α-Ga2O3 (R-3c) containing 1.3×10²¹ cm⁻³ substitutional Ta on Ga sites (3.12% site fraction), periodic array of neutral dopants, at the undoped r2SCAN lattice, site symmetry 1
functional: DFT-r2SCAN
remark: not checked against measurements; another form is close in energy, and other methods may prefer it
mean Ta nearest-neighbour bond length: 2.044 Å
shortest distance from Ta to an atom in its first coordination shell: 1.919 Å
longest bond distance from Ta to its first coordination shell: 2.118 Å
off-centre displacement of tantalum: 0.05 Å
magnetic moment per dopant atom: 1.01 μ_B
mean bond distance between the atom to be replaced and its first neighbours in the perfect host crystal: 1.999 Å